Calculations on half-Heusler ZrRuTe (temperature: 900, carriers: holes, doping: 19) with r2SCAN yield a ratio of the best axis's peak power factor with holes at 900 K by AMSET to the worst axis's at that doping of 1.0, a peak figure of merit with holes at 900 K for an assumed lattice of 2.71, a holes' deformation potential of 1.3 eV, an electronic permittivity, as AMSET was given it of 15.7, a static permittivity, as AMSET was given it of 26.0 and a polar phonon's effective energy of 33 meV.

Calculations on the (10-11) rhombohedral intermetallic LiAl3 surface (R-3m) with r2SCAN yield a work function of 3.91 eV.

With G₀W₀@r²SCAN (with r²SCAN's spin-orbit coupling added), we obtain for tetragonal LiBTe2 (I-42d) a calculated least direct gap by G0W0 with spin-orbit coupling of 2.15 eV and a calculated excess of the least direct gap over the band gap by G0W0 with spin-orbit coupling of 0.00 eV.

With spin-polarised G₀W₀@r²SCAN, we obtain for rhombohedral titanium vanadium oxide TiVO3 (R-3) (start: r²SCAN) a margin from the conduction edge up to the lowest empty d level by G0W0 from r2SCAN of 0.00 eV.

With r2SCAN, we obtain for tetragonal Hg2SnSiP4 (I-4) an energy of formation of -0.06 eV per atom.

Calculations on monoclinic Ag4NiCo2MnO8 (P2/m) with r²SCAN+U yield a bulk modulus of 160 GPa.

With r2SCAN, we obtain for monoclinic thorium manganese iron phosphide ThMn2Fe2P12 (C2/m) a net moment of 0.12 μB per atom.

Calculations on the (011) surface of Na3Au5S4 (Ccc2) with r2SCAN yield a surface energy of 0.43 J/m².

Calculations on rhombohedral Al9PbBi2Sb7Te (R3m) with HSE06 yield a calculated band gap of 1.09 eV.

Calculations on rhombohedral Y4C2Se (R-3m) with vdW-DF3-opt2 yield a net moment of 0.00 μB per atom.

With r2SCAN, we obtain for orthorhombic NaGeB6 (Cmce) a shear modulus of 125 GPa and a Young's modulus of 294 GPa.

Calculations on rhombohedral intermetallic Sc5W3IrHg (R3m) with r²SCAN+rVV10 yield a density of 10.59 g/cm³, an energy above competing phases of 484 meV/atom, a cohesive energy of 5.38 eV/atom and a states at Fermi level of 0.68 per eV per atom.

With r2SCAN, we obtain for the (11-20) rhombohedral zinc aluminum oxide ZnAl10O16 surface (R3m) a surface energy of 1.88 J/m².

With DD-r²SCANH with spin-orbit coupling, we obtain for trigonal Nb3TeBr3Cl4 (P3m1) an excess of the least direct gap over the band gap by DD-r2SCANH of 0.00 eV.

With r2SCAN, we obtain for tetragonal NdSbTe4 (P4/nmm) a spin polarisation of the current, negative for the minority spin of 0.00 %, a lowest plasma frequency of any direction of 0.57 eV, a highest plasma frequency of any direction of 8.13 eV, a resistivity times mean free path of 15.7 10⁻¹⁶ Ω m², a resistivity times mean free path, along the best axis of 10.5 10⁻¹⁶ Ω m² and a root-mean-square Fermi velocity of 13.72 10⁵ m/s.

Calculations on triclinic yttrium tantalum oxide Y7Ta3O18 (P-1) with r²SCANh (remark: without LO-TO splitting) yield a top optical phonon of 874 cm⁻¹.

With r2SCAN, we obtain for KGa2F6 (Fm-3m) a volume of 14.2 Å³ per atom.

Calculations on the (0001) rhombohedral HgGa4P4Se surface (R3m) with r2SCAN yield a surface energy of 0.78 J/m².

With Meep, on r²SCAN+U with the gap of HSE06, we obtain for monoclinic niobium vanadium oxide NbV3O8 (Cm) a wire-grid extinction ratio at 248 nm of 12.0 dB and a wire-grid transmittance at 248 nm of 66 %.

With r²SCAN+U, we obtain for rhombohedral iron gallium rhodium oxide FeGaRh2O6 (R3) a largest atomic moment of 3.92 μB and a lead of parallel spins over the best other order of -2.5 meV per magnetic atom.

Calculations on rhombohedral PbPoS3 (R3c) with HSE06 with spin-orbit coupling yield a band gap with spin-orbit coupling in HSE06 of 0.38 eV, a spin splitting at the valence edge in HSE06 of 365 meV, a linear coefficient of the valence edge's spin splitting in HSE06 of 3.25 eV Å, a share of Rashba's pattern in the valence edge's spins in HSE06 of 100 %, a share of the valence edge's spins on one axis in HSE06 of 50 % and an overall share of the valence edge's spins on one axis in HSE06 of 50 %.

With r²SCAN+rVV10, we obtain for orthorhombic Cs4Li2WNiAs4 (I222) a net moment of 0.00 μB per atom.

With r²SCAN+U, we obtain for tetragonal niobium vanadium oxide Nb11VO12 (I4/mmm) an energy of formation of -2.27 eV per atom.

With r²SCAN+U, Reuss's bound at 300 K, we obtain for monoclinic cesium nickel oxide Cs3NiO3 (P21/c) a Reuss bulk modulus at 300 K by r2SCAN+U of 26.3 GPa.

Calculations on monoclinic diphosphorus pentoxide (C2/c) with PBEsol yield a shear modulus of 96 GPa and a Young's modulus of 240 GPa. As measured, P2O5 (amorphous) has a shear modulus of 12.1 GPa and a Young's modulus of 31.3 GPa (293 K).

With r2SCAN, we obtain for the (110) surface of Ti2TaB4 (Imm2) a surface energy of 3.35 J/m².

Calculations on orthorhombic magnesium tin arsenide MgSnAs8 (C2221) with r²SCAN+rVV10 yield a shear modulus of 29 GPa and a Young's modulus of 73 GPa.

Calculations on monoclinic sodium scandium telluride NaSc2Te4 (P2/m) with r2SCAN yield a density of 4.65 g/cm³, an energy above competing phases of 66 meV/atom, a cohesive energy of 3.85 eV/atom and a states at Fermi level of 0.37 per eV per atom.

With G₀W₀@r²SCAN, we obtain for Sr6HoSc(BO3)6 (R-3) (remark: 4f levels left out) a least direct gap by G0W0 from r2SCAN of 8.12 eV and an excess of the least direct gap over the band gap by G0W0 from r2SCAN of 0.05 eV.

Calculations on monoclinic scandium zirconium tantalum nitride Sc3Zr3TaN8 (P2/m) with r2SCAN yield a contrast of the reflectance between polarisations at 633 nm of 6 points.

With Boltzmann equation in r²SCAN+rVV10, we obtain for orthorhombic lithium gallium silicide LiGa6Si (Cmc21) a mean width of the phonons, as a share of their frequency, at 300 K by the Boltzmann equation in r2SCAN of 8.92 %.

With r2SCAN, we obtain for tetragonal barium lanthanum zinc oxide BaLa2ZnO5 (I4/mcm) (temperature: 300) a lattice thermal conductivity in r2SCAN at 300 K in the best direction of 2.82 W/(m K), a mean lattice thermal conductivity with one isotope of each element at 300 K by the Boltzmann equation in r2SCAN of 2.57 W/(m K), a share of the heat-carrying phonons' scattering that is by four-phonon collisions at 300 K by the Boltzmann equation in r2SCAN of 10.5 %, a free path beyond which half of the heat is carried at 300 K by the Boltzmann equation in r2SCAN of 16.1 nm, a lattice thermal conductivity along a at 300 K by the Boltzmann equation in r2SCAN of 2.44 W/(m K) and a lattice thermal conductivity along b at 300 K by the Boltzmann equation in r2SCAN of 2.44 W/(m K).